Compound	Space group	Case	Theory	Remark	Result	measured
As1 Cs2 Ni1 Sb1	Amm2	-	r²SCAN	-	volume 35.4 Å³/atom	-
Ba1 Hg1 Sn1	P6₃/mmc	-	r²SCAN	-	bulk modulus 36 GPa	-
Al1 Cu2 Ti1	I4/mmm	-	r²SCAN	-	formation energy -0.26 eV/atom	-
Br1 I1 Pd1	Pc	-	r²SCAN+rVV10	-	density 6.02 g/cm³; energy above competing phases 31 meV/atom; cohesive energy 2.77 eV/atom	-
Cl2 Mn2 O1	I4/mmm	-	r²SCAN+U	-	volume 19.8 Å³/atom	-
Au1 Ni1 Y2	Amm2	-	r²SCAN	-	volume 22.1 Å³/atom	-
Cr1 I6 Li3	C2/m	-	r²SCAN with spin-orbit coupling, self-consistent	-	self-consistent anisotropy constant K in r2SCAN 0.17 MJ/m³; self-consistent anisotropy energy per magnetic atom in r2SCAN 0.326 meV	-
Al1 Bi2 Ga1 O6	Pm	-	r²SCAN+rVV10	-	computed band gap 2.52 eV	-
scheelite-type TbCrO₄	-	-	r²SCAN+U	4f levels left out	computed least direct gap 0.85 eV	-
Mo6 Na1 S8	R3̄	-	r²SCAN	-	computed band gap 0.00 eV	band gap 0 eV (Chevrel, a metal, no gap)
I6 Li1 Mn1 Ti1	P312	-	r²SCAN+U+rVV10	-	computed least direct gap 1.33 eV	-
F6 Yb1 Zr1	Fm3̄m	-	r²SCAN	-	computed least direct gap 0.50 eV	-
Cd1 H1 Ni3	Pm3̄m	-	r²SCAN	-	largest atomic moment 0.29 μB; magnetisation 0.17 T; size of the spin polarisation at Fermi level 77 %; lead of parallel spins over the best other order 11 meV per magnetic atom	-
Ag1 Au2 Sn2	P3̄m1	spin-restricted	r²SCAN	-	shear modulus 15 GPa; Young's modulus 41 GPa	-
Cs1 Lu2 Se6	Immm	-	r²SCAN+rVV10	-	computed band gap 0.00 eV	-
LuAlF6	R-3	-	r²SCAN0	-	net magnetic moment 0.00 μB/atom	-